Ba2 Ca1 Fe2 O9 Ru1 (P-3m1) by r2SCAN meta-GGA (remark: doubtful: the cell and its end members may not have kept one structure) => excess enthalpy over a mechanical mixture of P-3m1 Ba3RuFe2O9 and P-3m1 Ca3RuFe2O9 13.03 meV per atom